At the RPBE level, an isolated sheet of AlB3N4 shows an electron affinity of 0.83 eV.
According to PET-MAD-S 1.6 (machine-learned potential), Pb6SeS2Te3 (space group Cm) has a highest zone-centre vibration of the computed cell of 187.9 cm⁻¹ and an energy of mixing from Pb2SeTe and Pb2STe in the Cm structure of 3.293 meV/atom.
At the HSE06@PBE level, zinc-blende BP (space group F-43m) shows a calculated band gap of 1.99 eV. Experimentally, BP (F-43m) has a band gap of 2.0 eV (298 K).
At the DFT (r2SCAN) level, the (11-20) surface of CoNiCu2Al6 (space group P3m1) (6.1 Å film) shows a calculated band gap of 0.00 eV.
At the DFT (r2SCAN) level, Ga4Al2PN5 (space group P1) (remark: doubtful: it includes the strain energy of another functional's geometry) shows an energy of mixing from Ga6PN5 and Al6PN5 in the Cm structure of 11.81 meV/atom.
According to DFT (PBEsol), the (111) fcc zirconium surface (12.9 Å thin film) has a surface energy of 1.66 J/m². Experimentally, Zr (α (hcp), P63/mmc) has a mean surface energy of 1.9 J/m².
According to DFT (r2SCAN), the (110) AlScN2 surface (space group P4/mmm) (12.8 Å thin film) has an electron affinity of 2.07 eV.
According to PET-OMat-S (machine-learned potential), P substituting for As in Hf3As2S3 (space group P-62m) (1 in 6) has a substitution energy of -0.12 eV.
According to SevenNet-l3i5 (machine-learned potential), SnGeSi2O8 (space group P1) has a formation energy of -2.12 eV per atom.
According to DFT (PBEsol), CdCs2SeSO6 (space group R3m) has a volume of 17.9 Å³ per atom.
According to PBE+D3(BJ), InBiMnTe4 (space group R3m) has a lattice constant a of 4.195 Å, a lattice constant c of 40.17 Å, a density of 7.234 g/cm³, a mean distance to the nearest neighbour of 2.910 Å and a mean spacing of the layers of 13.39 Å.
According to DFT-LDA, Zn6Te3S2Se (space group P-4m2) has a hole mass (harmonic mean over directions) of 0.209 m_e and an energy of mixing from Zn6S5Se and Zn6Te5Se in the P-4m2 structure of 45.89 meV/atom.
According to DFT (r2SCAN), CuBe3O4 (space group Amm2) has a density of states within about 0.4 eV of the Fermi level of 0.212 states/eV per atom, a spin polarisation near the Fermi level of -92.37 % and a largest spin moment on one atom of 0.612 μB.
According to DFT (PBEsol), Al2NiCo (space group P2_1) has a shortest distance between two atoms of 2.360 Å.
At the r2SCAN+D3(BJ)-ATM level, Cl substituting for Se (site 2 of 4) in Pt5S2Se8 (space group P-3m1) (1 in 32) (remark: doubtful: it relaxed to a cell whose proportions differ from the given one's by over 8%) shows a density of states within about 0.4 eV of the Fermi level of 0.151 states/eV per atom.
At the r2SCAN+D3(BJ) level, a sheet of 2H-WSSe (space group P63mc) (3 layers) shows a hole mass (harmonic mean over directions) of 1.099 m_e.